[r²SCAN] ZB GaAs, (C_As–Ga_As) defect complex, charge -1, Cs symmetry, atom: the defect's C, with 4 Ga as neighbours (remark: the structure may be metastable in r2SCAN; a nearby empty level may soften the modes too much; may depend on the cell's size and k-points): largest eigenvalue of the on-site force-constant matrix (all other atoms held fixed) = 14.3 eV/Å², on-site force constant along the intermediate principal axis (all other atoms fixed) = 13.2 eV/Å², self-force constant along the softest principal axis with the rest of the lattice frozen = 12.9 eV/Å²